formula; symmetry; system; method; result; experiment
Mo3NbN4; C2/m, no. 12; (010) biaxial strain, ε = -1%; DFT (PBE); "a 12.37 Å; cell length b 2.900 Å; unit cell dimension c 9.878 Å; volumetric mass density 8.935 g/cm^3; average nearest-neighbor distance 2.166 Å; minimum distance from Mo to its nearest neighbors 2.159 Å"; -
β-cristobalite SiO2; Fd-3m, no. 227; -; DFT (PBE); "a 7.454 Å; volumetric mass density 1.927 g/cm^3; average nearest-neighbor distance 1.614 Å"; a = 7.131 Å (high-cristobalite, high-temperature form), density 2.2 g/cm³ (β-cristobalite, high-temperature form)
TaSi2C3; P3m1, no. 156; (0001) biaxial strain, ε = -1.6%; DFT (r2SCAN); "a 3.121 Å; unit cell dimension c 16.12 Å; volumetric mass density 6.671 g/cm^3; average nearest-neighbor distance 1.928 Å; minimum distance from Ta to its nearest neighbors 2.026 Å; distance from Ta to its farthest first-shell neighbor 2.157 Å"; -
Co2Sc3Si3; Cmcm, no. 63; at 2.5 gigapascals; DFT (PBEsol); "a 3.872 Å; cell length b 9.782 Å; unit cell dimension c 12.62 Å; volumetric mass density 4.684 g/cm^3; average nearest-neighbor distance 2.435 Å; minimum distance from Si to its nearest neighbors 2.244 Å"; -